DFT (LDA) gives the (100) surface plane of ordered Si1.5Ge0.5C [No. 31] (7.8 Å film) (remark: doubtful: it includes the strain energy of another functional's geometry) a γ_surf of 1.96 J/m².
HISS gives the (100) surface plane of Co2 Ga2 Sr1 [No. 139] (4.1 Å film) a calculated energy band gap of 0.00 eV.
DFT-PBEsol predicts that the Ta_{Ti} defect in Ni3 Si4 Ti2 [No. 164] (1 in 8) has a density of electronic states g(E) within roughly 0.4 eV on either side of the Fermi level of 0.419 states/eV per atom.
optPBE-vdW predicts that the neutral Ag_{Al} defect (site 1 of 3) in Ag3 Al4 Ba2 Zn1 [No. 115] (40-atom cell, from the pure elements) (remark: doubtful: it includes the strain energy of another functional's geometry) has a formation enthalpy of 0.26 eV.
OFR2 gives Ag1 Au1 In4 [No. 123] a calculated energy band gap of 0.00 eV.
HSE03+SOC gives the (010) surface plane of ordered Cs0.4Li0.6I [No. 12] (7.0 Å film) an ionization energy of 5.69 eV.
vdW-DF2 predicts that Co6 Ni1 Pd2 [No. 12] has a density of electronic states g(E) within roughly 0.4 eV on either side of the Fermi level of 1.139 states/eV per atom, a spin polarization around the Fermi energy of -59.40 % and a highest spin magnetic moment among all atomic sites of 1.671 μB.
DFT-PBEsol gives As3 Ir4 Sb1 Te4 [No. 1] an electron effective mass m* of 0.68 m_e.
DFT-HSE06 gives ordered Lu2Zr1.5Ti0.5O7 [No. 166] an optical transition energy (median) of 9.899 eV.
rVV10 gives a neutral S-on-Te antisite (site 2 of 3) in Sn4S5Te3 [Pm] (24-atom cell) a density of electronic states g(E) within roughly 0.4 eV on either side of the Fermi level of 0.225 states/eV per atom.
DFT-PBEsol gives Hf substituting for Nb (site 1 of 3) in Nb3WSi2C6 [P3m1] (1 in 9) (remark: doubtful: the average over energy may be far from the value at the Fermi level itself, and can even change the other way) a density of electronic states g(E) within roughly 0.4 eV on either side of the Fermi level of 0.431 states/eV per atom.
HSE12 gives the (11-20) surface plane of Hg1 S1 Sn1 [No. 156] (3.9 Å film) a calculated energy band gap of 2.05 eV.
vdW-DF-C09 predicts that the (110) surface plane of Bi1 Li1 [No. 123] (7.1 Å film) (remark: doubtful) has a γ_surf of 0.61 J/m².
AK13 gives the Ge_{N} defect in Mo1 N1 Na5 O4 [No. 63] (1 in 4) a total spin magnetic moment of the cell of 1 μB and a highest spin magnetic moment among all atomic sites of 0.392 μB.
DFT-PBEsol predicts that MgNi2Pd2Ag4 [Immm] has a mean atomic volume of 14.7 Å3/atom.
DFT-r2SCAN predicts that the Fe_{Sn} defect (site 1 of 2) in S2 Sn1 [No. 166] (1 in 12) (remark: doubtful: it includes the strain energy of another functional's geometry) has a substitution energy of 1.23 eV.
DFT-PBEsol predicts that the Ga_{Al} defect in Al1 Ge1 Y1 [No. 139] (1 in 10) has a substitution energy of 0.09 eV.
DFT-r2SCAN predicts that the (110) surface plane of C4 Hf1 N1 Zr4 [No. 139] (9.3 Å film) has a work function of 3.48 eV.
DFT-HSE06 predicts that the (010) surface plane of Mo1 Ti4 [No. 11] (4.4 Å film) has a density of electronic states g(E) within roughly 0.2 eV on either side of the Fermi level of 0.654 states/eV per atom.
r²SCAN+rVV10 gives the (100) surface plane of Al5 Co1 Cu4 [No. 12] (10.0 Å film) a work function of 4.18 eV.
DFT (LDA) predicts that the (100) surface plane of Ag1 Cu3 [No. 129] (8.2 Å film) has a work function of 4.48 eV.
DFT-PBEsol predicts that the Ru_{Rh} defect in In2 La1 Rh1 [No. 63] (1 in 8) has a density of electronic states g(E) within roughly 0.4 eV on either side of the Fermi level of 0.468 states/eV per atom.
HISS predicts that the (10-10) surface plane of As1 Ba2 Ga1 Pd6 [No. 166] (7.6 Å film) (remark: doubtful: it includes the strain energy of another functional's geometry) has a γ_surf of 0.93 J/m².
DFT-PBEsol gives the (010) surface plane of C1 N1 S1 Tl1 [No. 57] (6.7 Å film) an ionization energy of 5.82 eV.